Computed values

formula	symmetry	method	result
SnBiSb₂	P4/mmm	r2SCAN+rVV10	nearest-neighbour Bi–Sb distance 3.11 Å; nearest-neighbour Sn–Sb distance 3.11 Å
CaLaY₂S₄	P2/m	r²SCAN	nearest-neighbour Y–S distance 2.75 Å; nearest-neighbour Ca–S distance 2.84 Å; nearest-neighbour La–S distance 2.90 Å
HfCrGe	I4/mmm	r²SCAN	nearest-neighbour Cr–Ge distance 2.62 Å; nearest-neighbour Hf–Ge distance 2.75 Å
Mg6InGa2	Immm	r²SCAN	Ga–Ga nearest-neighbor distance 2.50 Å; nearest-neighbour Mg–Ga distance 2.71 Å; nearest-neighbour Mg–In distance 3.04 Å
Th3HgC	Pm-3m	r²SCAN	nearest-neighbour Th–C distance 2.54 Å; nearest-neighbour Th–Hg distance 3.59 Å
C₁₆H₁₇NO₃	P-1	r2SCAN+rVV10	nearest-neighbour H–N distance 1.02 Å; nearest-neighbour C–H distance 1.08 Å; nearest-neighbour C–O distance 1.22 Å; C–C nearest-neighbor distance 1.36 Å
Y5Rh2Zn	I4/mcm	r²SCAN	nearest-neighbour Y–Rh distance 2.85 Å; nearest-neighbour Y–Zn distance 3.24 Å
C26H22MnN12	P-1	r2SCAN+rVV10	nearest-neighbour C–H distance 1.08 Å; N–N nearest-neighbor distance 1.17 Å; nearest-neighbour C–N distance 1.32 Å; C–C nearest-neighbor distance 1.38 Å; nearest-neighbour Mn–N distance 2.18 Å
ScRu₃Sn₂	P-3m1	r²SCAN	nearest-neighbour Ru–Sn distance 2.68 Å; nearest-neighbour Sc–Ru distance 2.74 Å
C₂₄H₃₀Dy₂O₁₈P₆	P-1	r2SCAN+rVV10	nearest-neighbour H–O distance 0.99 Å; nearest-neighbour H–C distance 1.08 Å; C–C nearest-neighbor distance 1.39 Å; nearest-neighbour P–O distance 1.51 Å; nearest-neighbour Dy–O distance 2.19 Å
Y5CoZn4	P4/mmm	r²SCAN	nearest-neighbour Y–Co distance 2.98 Å; nearest-neighbour Y–Zn distance 3.07 Å
BaIrInGe	P4/nmm	r²SCAN	nearest-neighbour Ir–Ge distance 2.47 Å; In–In nearest-neighbor distance 2.97 Å; nearest-neighbour Ba–Ge distance 3.39 Å
Hf₂ZrRu₃	P4/mmm	r²SCAN	nearest-neighbour Hf–Ru distance 2.80 Å; nearest-neighbour Zr–Ru distance 2.82 Å
Pd12Cu6Sb	R-3	r²SCAN	nearest-neighbour Pd–Cu distance 2.65 Å; Pd–Pd nearest-neighbor distance 2.65 Å; nearest-neighbour Pd–Sb distance 2.76 Å
Cs₂Sr(SeO₃)₂	R-3m	r²SCAN	nearest-neighbour Se–O distance 1.70 Å; nearest-neighbour Sr–O distance 2.53 Å; nearest-neighbour Cs–O distance 3.26 Å
Au₈In₂Al	C2/m	r²SCAN	nearest-neighbour Au–Al distance 2.56 Å; nearest-neighbour Au–In distance 2.78 Å
V₃OF₁₁	P1	r2SCAN+U+rVV10	nearest-neighbour V–O distance 1.57 Å; nearest-neighbour V–F distance 1.73 Å
NbMnGe	P-62m	r²SCAN	nearest-neighbour Mn–Ge distance 2.46 Å; nearest-neighbour Nb–Ge distance 2.70 Å
CoIr₂Ga₄	R-3m	r²SCAN	nearest-neighbour Ir–Ga distance 2.50 Å; nearest-neighbour Co–Ga distance 2.60 Å
Rb₃Ag₄Cl₉	R-3m	r2SCAN+rVV10	nearest-neighbour Ag–Cl distance 2.55 Å; nearest-neighbour Rb–Cl distance 3.31 Å
NpC	R-3m	r²SCAN	nearest-neighbour Np–C distance 2.52 Å
C8H12Cl2O4	P21/c	r2SCAN+rVV10	nearest-neighbour C–H distance 1.09 Å; nearest-neighbour C–O distance 1.21 Å; nearest-neighbour C–Cl distance 1.78 Å
ErBi₂O₄Cl	P4/mmm	r²SCAN	nearest-neighbour Bi–O distance 2.22 Å; nearest-neighbour Er–O distance 2.35 Å; nearest-neighbour Bi–Cl distance 3.38 Å
Tl₂Pb₃HgCl₈	R3m	r2SCAN+rVV10	nearest-neighbour Pb–Cl distance 2.81 Å; nearest-neighbour Tl–Cl distance 3.00 Å; nearest-neighbour Hg–Cl distance 3.22 Å
Mn₆Co₅Ru	Immm	r²SCAN	nearest-neighbour Mn–Co distance 2.46 Å; nearest-neighbour Mn–Ru distance 2.52 Å
MnIrZn₄	Cmcm	r²SCAN	Zn–Zn nearest-neighbor distance 2.43 Å; nearest-neighbour Mn–Ir distance 2.68 Å
Cs3Sb2I9	P63/mmc	r2SCAN+rVV10	nearest-neighbour Sb–I distance 2.89 Å; nearest-neighbour Cs–I distance 4.14 Å
Zn2P2O7	C2	r²SCAN	nearest-neighbour P–O distance 1.50 Å; nearest-neighbour Zn–O distance 1.88 Å
TbTeI	Pmmn	r2SCAN+rVV10	nearest-neighbour Tb–I distance 3.04 Å; nearest-neighbour Tb–Te distance 3.06 Å
VAu₄	I4/m	r²SCAN	Au–Au nearest-neighbor distance 2.83 Å; nearest-neighbour V–Au distance 2.85 Å
Ag3PtF7	Cm	r²SCAN	nearest-neighbour Pt–F distance 1.94 Å; nearest-neighbour Ag–F distance 2.20 Å
BiVO₄	C2	r²SCAN	nearest-neighbour V–O distance 1.69 Å; nearest-neighbour Bi–O distance 2.14 Å